Computed values

We ran PET-MAD-S 1.6 (machine-learned potential) on Sr2Ag2HfSe5 (strontium silver hafnium selenide) (#12) and found that its volume is 25.3 Å³ per atom.
We ran M11 on Cs2FeCdC6N6 (#225) (at 4 GPa) and found that its computed band gap is 10.35 eV.
We ran HISS on Co2Al3 (P-3m1) and found that its volume is 12.9 Å³ per atom.
We ran GGA-PBEsol on BaMgO2 (barium magnesium oxide) (#129) and found that its computed smallest direct gap is 2.833 eV.
We ran GGA-PBEsol on intermetallic MgNiPtZn (#216) and found that its lowest optical phonon at the zone centre (negative if imaginary) is 133.2 cm⁻¹.
When Mn2CoGa (F-43m) (+3.6% biaxial strain in the (001) plane) is calculated with HSE06 (remark: without LO-TO splitting), the highest zone-center phonon is 235 cm⁻¹.
When Zn3SSe2 (#36) is calculated with r²SCAN (remark: without LO-TO splitting), the highest zone-center phonon is 311 cm⁻¹.
We ran PBEsol+D3 on La3AsO6 (#148) (remark: doubtful: it includes the strain energy of another functional's geometry) and found that its formation energy is -2.88 eV per atom.
We ran B3PW91 on NaTaF6 (Fm-3m) and found that its volume is 19.2 Å³ per atom.
When delta′-dititanium nitride (-1% biaxial strain in the (001) plane) is calculated with PET-OMat-S (machine-learned potential), the energy relative to the unstrained cell is 3.813 meV/atom and the mean in-plane stress, positive in tension is -4.867 GPa.
When ScHf2N3 (scandium hafnium nitride) (#164) is calculated with SOGGA, the volume is 11.2 Å³ per atom.
When intermetallic W2IrNi (#25) (+1.5% uniaxial strain along [100]) is calculated with r²SCAN, the volume is 14.2 Å³ per atom.
When AuZrAsO5 (C2/c) is calculated with AM05, the volume is 15.0 Å³ per atom.
When FeCuC5N6O (I4mm) (+1.2% biaxial strain in the (001) plane) is calculated with WC, the magnetic moment is 0.07 μB per atom.
When Bi2ScAlO6 (bismuth scandium aluminum oxide) (#146) is calculated with MS1, the formation energy is -2.27 eV per atom.
We ran HSE06 on BaLiMg2 (P4/mmm) and found that its formation energy is 0.17 eV per atom.